First-principles data

As measured, LaCoO3 (R-3c) has a density of 7280 kg/m³ (298 K, theoretical density from lattice constants). Within r2SCAN+U, LaCoO3 (C2/c) is found to have a ρ of 6.88 g/cm^3 and a ΔE vs. competing phases of 7 meV/atom. TaV5Si2 (P-4m2) was studied in r2SCAN, where its ρ equals 7.57 g/cm^3, its ΔE vs. competing phases equals 82 meV/atom, its cohesive energy (E_coh) equals 5.52 eV atom⁻¹ and its DOS at E_F equals 1.10 per eV per atom.